According to PBEsol, an ultrathin sheet of AlB3P4 has a mean nearest-neighbour distance of 1.914 Å, an out-of-plane distance between the outermost atoms of 0.000 Å, an a-axis lattice constant of 6.784 Å, a mean separation ⟨d⟩ between boron and its 3 closest neighbors of 1.897 Å and a mean separation ⟨d⟩ between aluminum and its 3 closest neighbors of 2.158 Å.
Experiment gives TeO2 (P41212) a formation enthalpy of -77.1 kcal/mol (298 K). At the MS2 level, gamma-TeO2 (No. 19) (remark: doubtful: it includes the strain energy of another functional's geometry) shows an E_f of -1.2 eV/atom.
At the PBE level, orthorhombic Mg3NiC4 (010) (No. 71) (thickness t = 6.5 Å) shows a density of states within about 0.2 eV of the Fermi energy of 0.400 states/eV per atom.
According to PBE0, a neutral Cs vacancy defect in trigonal Cs2LiGaF6 (No. 164) (cell size N_atoms = 30) has a calculated electronic gap between occupied and empty levels of 0.000 eV, a total spin magnetic moment of the cell of 1 μ_B and a highest spin magnetic moment among all atomic sites of 0.075 μ_B.